ErPO4 (I41/amd)
functional: r²SCAN shifted to the HSE06 gap
remark: 4f levels left out
onset of direct absorption at 1 per μm: 8.34 eV
calculated onset above band gap: 0.25 eV
onset of direct absorption at 10 per μm: 8.50 eV
direct absorption at 589 nm: 0.00 per μm
efficiency of an ideal solar cell 0.5 μm thick by direct absorption: 0.0 %